| compound | space group | system | theory | result |
|---|---|---|---|---|
| GaAl2P3 | #1 | Al-site Sn (site 2 of 4), substituted fraction x = 1/8 | GGA-PBE | lattice constant a 3.937 Å; lattice constant b 6.412 Å; lattice constant c 10.34 Å; mean distance from the doped site to its 4 nearest neighbours 2.575 Å; change in volume per atom 2.411 % |
| CsLaNF | R3m | C substituting for N, 1 in 7 | GGA-PBE | calculated widest gap near the Fermi level 0.938 eV; calculated gap between filled and empty levels 0.000 eV |